DFT results

- dicobalt hexacarbonyl tert-butylacetylene adsorbed on hydroxylated monoclinic HfO2(-111), with 2.3 terminal OH, 2.3 bridging OH and 2.3 H2O per nm², undissociated, 0.76 molecules/nm²: r2SCAN+rVV10 surface preparation energy (distortion to the adsorption geometry) 0.08 eV, E_def(adsorbate) 0.09 eV, interaction energy of the deformed adsorbate and surface -1.16 eV, non-local dispersion part of the adsorption energy -0.72 eV